Calculated properties

breakdown of SiH₃SiH₂ already adsorbed on ruthenium (101̄5) into SiH₃* and SiH₂* by optB88-vdW//rev-vdW-DF2 (remark: the same calculation in rev-vdW-DF2 missed its lab check; an adsorbate has partly split; a lower path, on which other bonds change too, may exist) => transition-state energy relative to the adsorbed reactant 0.28 eV